First-principles data

Task: estimate the LDA+U result for NiPdF6 (R-3) (+2.25% shear strain between [0001] and [11-20]).
Answer: magnetization M 0.25 Bohr magnetons per atom
In the lab, unstrained NiPdF6 (LiSbF6 type, R-3) shows a saturation moment per atom of 0.177 μB (4.2 K, magnetization vs 1/H).

Task: estimate the HSE result for Au3Cr (Pm-3m).
Answer: magnetization M 1.18 Bohr magnetons per atom

Q: What does PBEsol+SOC give for MnCa2O3 (Immm)?
A: The magnetization M is 0.00 Bohr magnetons per atom.

Task: estimate the LAK result for vanadium dioxide(R) (+2% uniaxial strain along [110], other dimensions held).
Answer: magnetization M 0.33 Bohr magnetons per atom

Task: estimate the PBE0 result for Cs2PuCl6 (dicesium hexachloroplutonate) (P-3m1) (+2.4% biaxial strain in the (11-20) plane).
Answer: magnetization M 0.44 Bohr magnetons per atom

Q: What does GGA-PBEsol give for MnAl2 (P6/mmm) (remark: not the ground state)?
A: The magnetization M is 0.49 Bohr magnetons per atom.

Task: estimate the HSE12 result for Cu2NiRh (Fm-3m).
Answer: magnetization M 0.42 Bohr magnetons per atom

Task: estimate the BLYP result for NiCrSe2 (P-31m) (remark: not the ground state).
Answer: magnetization M 0.69 Bohr magnetons per atom

Q: What does PBEsol+SOC give for Ga5AlCo4Ir2 (I4/mmm)?
A: The magnetization M is 0.08 Bohr magnetons per atom.

Task: estimate the GGA-PBEsol result for NiGe2 (nickel digermanide) (Fm-3m) (on the lattice of NiSi2).
Answer: magnetization M 0.00 Bohr magnetons per atom

Task: estimate the GGA-PBEsol result for EuMg2Au (Cmcm).
Answer: magnetization M 1.76 Bohr magnetons per atom

Q: What does LDA+SOC give for Pt2RuIrO8 (Immm)?
A: The magnetization M is 0.01 Bohr magnetons per atom.